DFT results

## Hf5Zn3 (space group No. 123)
r²SCAN+rVV10 results
total magnetic moment per atom: 0.00 μB per atom

## MgTiPt2 (space group P4/mmm)
r²SCAN+rVV10 results
remark: the magnetic order is undecided
total magnetic moment per atom: 0.00 μB per atom

## SrV4O9 (space group No. 85)
r²SCAN+rVV10 results
total magnetic moment per atom: 0.00 μB per atom

## μ-Mo6Co7
r2SCAN meta-GGA results
remark: the magnetic order is undecided
total magnetic moment per atom: 0.90 μB per atom

## Cr2UO6 (space group No. 162)
r²SCAN+U results
total magnetic moment per atom: 0.00 μB per atom

## Cd3BeSe4 (space group No. 215)
HSE06 hybrid DFT results
total magnetic moment per atom: 0.00 μB per atom

## CdZn4Te4S (space group No. 82)
r²SCAN+rVV10 results
total magnetic moment per atom: 0.00 μB per atom

## Ca4S3 (space group No. 166)
optB86b-vdW results
total magnetic moment per atom: 0.00 μB per atom

## Gd7V8MoF48 (space group No. 12)
r²SCAN+U results
remark: the magnetic order is undecided
total magnetic moment per atom: 0.56 μB per atom

## Ti5V (space group No. 38)
r2SCAN meta-GGA results
total magnetic moment per atom: 0.00 μB per atom

## Zn6VO4(PO4)3 (space group No. 1)
r2SCAN meta-GGA results
total magnetic moment per atom: 0.00 μB per atom

## ScNiB4 (space group Pbam)
r2SCAN meta-GGA results
total magnetic moment per atom: 0.00 μB per atom

## skutterudite rhodium triantimonide
r2SCAN meta-GGA results
total magnetic moment per atom: 0.00 μB per atom

## SrSb2O4 (space group No. 12)
r²SCAN+rVV10 results
total magnetic moment per atom: 0.00 μB per atom

## La3ZrSb5 (space group P63/mcm)
r²SCAN+rVV10 results
total magnetic moment per atom: 0.00 μB per atom

## Ta5Au (space group No. 65)
DFT (PBEsol) results
total magnetic moment per atom: 0.00 μB per atom

## SrLa3Ru (space group No. 221)
r2SCAN meta-GGA results
total magnetic moment per atom: 0.00 μB per atom

## CsCuTeS3 (space group No. 198)
r²SCAN+rVV10 results
total magnetic moment per atom: 0.00 μB per atom

## skutterudite RuSb3
r2SCAN meta-GGA results
remark: the magnetic order is undecided
total magnetic moment per atom: 0.04 μB per atom

## CuCd2GaTe4 (space group No. 82)
r2SCAN meta-GGA results
total magnetic moment per atom: 0.00 μB per atom

## Hf6GaSb2 (space group No. 189)
DFT (PBEsol) results
total magnetic moment per atom: 0.00 μB per atom

## KNa2CuO2 (space group No. 107)
r2SCAN meta-GGA results
total magnetic moment per atom: 0.00 μB per atom

## rubidium molybdate (space group No. 62)
HSE06 hybrid DFT results
total magnetic moment per atom: 0.00 μB per atom

## Hg8Cd15TcSe16S8 (space group No. 1)
r²SCAN+rVV10 results
total magnetic moment per atom: 0.00 μB per atom

## Ba3Bi2O8 (space group No. 166)
HSE06 hybrid DFT results
total magnetic moment per atom: 0.00 μB per atom

## HfIrTe4 (space group No. 31)
r²SCAN+D4 results
total magnetic moment per atom: 0.00 μB per atom

## NiPt15Se16 (space group No. 69)
r2SCAN meta-GGA results
total magnetic moment per atom: 0.00 μB per atom

## calcium-ferrite-type CaGa2O4
r²SCAN+rVV10 results
total magnetic moment per atom: 0.00 μB per atom

## V3MoO6 (space group No. 146)
r2SCAN meta-GGA results
total magnetic moment per atom: 0.00 μB per atom

## RuAl2 (space group No. 139)
r2SCAN meta-GGA results
total magnetic moment per atom: 0.00 μB per atom

## Mg2MnWO6 (space group No. 146)
r²SCAN+U+rVV10 results
total magnetic moment per atom: 0.00 μB per atom

## Mn5Ga6 (space group No. 12)
r2SCAN meta-GGA results
total magnetic moment per atom: 0.00 μB per atom